First-principles data

formula	case	functional	remark	shortest hafnium–oxygen distance, from the molecule to the surface [Å]	shortest chlorine–hydrogen distance, from the molecule to the surface [Å]	adsorption-induced elongation of the molecule's longest-stretched Hf-Cl bond [%]	net QTAIM (Bader) charge of the adsorbed species [e]
a-SiO2 slab with 4.1 surface OH per nm²	trichloro(cyclopentadienyl)hafnium adsorbed, 1.45 nm² cell	r2SCAN+rVV10	one patch of a glass that a learned potential made; the slab has a lower form	2.35	2.23	6	-0.01